Simulation summary

HSE06 predicts that a (11-20)-oriented surface of trigonal LaRuSbO<sub>6</sub> [P312] (t<sub>film</sub> = 7.9 Å) has a surface energy of 1.2 J/m2.
HSE06 predicts that a (10-11)-oriented surface of rhombohedral La<sub>4</sub>InGa<sub>2</sub> [R-3m] (t<sub>film</sub> = 4.5 Å) has a work function of 2.4 eV.
r²SCAN predicts that the In<sub>Sn</sub> defect (site 1 of 2) in orthorhombic Si<sub>3</sub>Ge<sub>2</sub>Sn [Pmm2] (substitution level 1/4) has a lattice constant a of 3.983 Å, a lattice constant b of 3.999 Å, a lattice constant c of 17.45 Å, a mean distance from the doped site to its 4 nearest neighbours of 2.595 Å and a change in volume per atom of -0.079 %.
r²SCAN gives a (1 0 0)-oriented surface of tetragonal Sr<sub>2</sub>CoOsO<sub>6</sub> (t<sub>film</sub> = 8.2 Å) a surface energy of 1.2 J/m2.
r²SCAN gives the (001) surface of YPt4Ge [Pmma] (6.8 Å film) a surface energy of 1.0 J/m2.
r²SCAN gives the neutral B<sub>i</sub> defect in trigonal MgZrPd [P31m] (relative to the pure elements, supercell of 27 atoms) a formation energy of -0.1 eV.
r²SCAN predicts that the Ru<sub>Y</sub> defect in rock-salt yttrium nitride [Fm-3m] (doped with 6.25% ruthenium) has a net spin moment of the cell of 1 μB and a largest spin moment on one atom of 0.620 μB.
PBEsol gives the (010) surface of Cd4HgSeTe4 [Cm] (9.1 Å film) an ionization energy of 5.3 eV.
r2SCAN+D3(BJ) predicts that the (010) surface of Ca2SiO4 [C2/c] (11.0 Å film) has an ionization energy of 6.8 eV.
HSE06 predicts that the In<sub>Pd</sub> defect (site 1 of 3) in tetragonal Sr<sub>2</sub>Pd<sub>4</sub>CuSn<sub>3</sub> [P-4m2] (substitution level 1/16) has a density of states within about 0.4 eV of the Fermi level of 0.416 states/eV per atom.
TPSS predicts that a nanosheet of orthorhombic HRhS<sub>2</sub> [Pmn2<sub>1</sub>] (1L) has an electron affinity of 4.7 eV.
r2SCAN+D3(BJ)-ATM predicts that the S<sub>I</sub> defect (site 2 of 3) in orthorhombic Ti<sub>2</sub>BrI<sub>5</sub> [Amm2] (substitution level 1/20) (remark: doubtful: it includes the strain energy of another functional's geometry) has a substitution energy of -0.2 eV.
HSE06 predicts that a (0 0 1)-oriented surface of monoclinic Hf<sub>2</sub>PtAu [P2<sub>1</sub>/m] (t<sub>film</sub> = 12.6 Å) has a work function of 3.0 eV.
PBEsol+SOC gives trigonal Fe<sub>2</sub>Co [P-3m1] a density of states within about 0.4 eV of the Fermi level of 0.854 states/eV per atom, a largest spin moment on one atom of 2.500 μB and a largest orbital moment on one atom, in size of 0.083 μB.
PET-OMat-S+D3(BJ) (machine-learned potential) predicts that monoclinic Ag<sub>2</sub>CdSnTe<sub>3</sub>Se [Cm] has an elastic Debye temperature of 143.5 K.
PBEsol predicts that a neutral Co-on-Al antisite (next to 6 Al, 3 Co and 3 Cu) in IrCoCu2Al6 [P3m1] (40-atom cell) has a density of states within about 0.4 eV of the Fermi level of 0.359 states/eV per atom, a spin polarisation near the Fermi level of -15.11 % and a largest spin moment on one atom of 1.630 μB.
rVV10 gives Hf substituting for Zr in Y4ZrSi3 [P-31m] (1 in 4) a density of states within about 0.4 eV of the Fermi level of 0.771 states/eV per atom.
r2SCAN+SOC predicts that a (110)-oriented surface of BaAgAsTe₃ [P2₁/m] (3.9 Å film) (remark: doubtful: it includes the strain energy of another functional's geometry) has a surface energy of 0.3 J/m2.
vdW-DF3-opt1 gives Ca5PdAu4 [P4/mmm] (remark: doubtful: it includes the strain energy of another functional's geometry) a formation energy of -0.8 eV/atom.
M06-HF gives BiTe2Cl4 [P-1] a calculated band gap of 5.6 eV.
HSE06 predicts that monoclinic Cu<sub>2</sub>Ga<sub>2</sub>Se<sub>3</sub>Te [C2] has a calculated widest gap near the Fermi level of 1.328 eV and a calculated gap between filled and empty levels of 1.328 eV.
r²SCAN predicts that Co2NiAl5 [I4mm] has a formation energy of -0.4 eV/atom.
optB88-vdW gives monoclinic YInCu<sub>2</sub>Sn<sub>2</sub>S<sub>6</sub> [C2] a calculated band gap of 0.7 eV.
r²SCAN predicts that triclinic Cs<sub>2</sub>Ti<sub>2</sub>TeSe<sub>3</sub> [P1] has a shear modulus (Hill average) of 6.17 GPa, a Young's modulus (Hill average) of 16.12 GPa, a largest spin moment on one atom of 0.882 μB, an energy of mixing from CsTiTe2 and CsTiSe2 in the C2/c structure of 2.993 meV/atom, a Poisson's ratio (Hill average) of 0.307 and a longitudinal speed of sound in a polycrystal of 2.360 km/s.
MS0 predicts that a (1 0 0)-oriented surface of orthorhombic Mg<sub>3</sub>Zn<sub>2</sub> [Immm] (t<sub>film</sub> = 6.6 Å) (remark: doubtful) has a density of states within about 0.2 eV of the Fermi level of 0.449 states/eV per atom.
HSE06 predicts that the W<sub>Ca</sub> defect in davemaoite (calcium metasilicate) [Pm-3m] (substitution level 1/8) (remark: doubtful: it includes the strain energy of another functional's geometry) has a substitution energy of 11.1 eV.
PET-OMat-S (machine-learned potential) gives Pd substituting for Pt (next to 8 Pt and 4 V) in V2Pt3 [I4/mmm] (1 in 15) a substitution energy of 0.4 eV.
MACE-MPA-0 (machine-learned potential) gives orthorhombic Mg<sub>2</sub>CuNiGe<sub>2</sub> [Ibam] (remark: without LO-TO splitting) a highest zone-center phonon frequency of 245 cm-1.
HSE06 gives the (100) surface of Ir8Co [I4/mmm] (12.1 Å film) (remark: doubtful: it includes the strain energy of another functional's geometry) a surface energy of 2.4 J/m2.
HSE06 gives tetragonal potassium niobate a calculated widest gap near the Fermi level of 2.897 eV and a calculated gap between filled and empty levels of 2.897 eV.
r²SCAN predicts that a (1 0 0)-oriented surface of monoclinic Ru<sub>2</sub>Rh<sub>3</sub>Pt<sub>4</sub> [C2/m] (t<sub>film</sub> = 10.9 Å) has a work function of 5.1 eV.
r²SCAN predicts that the Al<sub>Zn</sub> defect (4-fold site) in orthorhombic Ba<sub>2</sub>AgZn<sub>3</sub>Sb<sub>4</sub> [C222] (substitution level 1/9) (remark: doubtful: the cells may differ in a second way, such as a distortion that only some of them made, so their differences needn't come from the stated change) has a density of states within about 0.4 eV of the Fermi level of 0.228 states/eV per atom.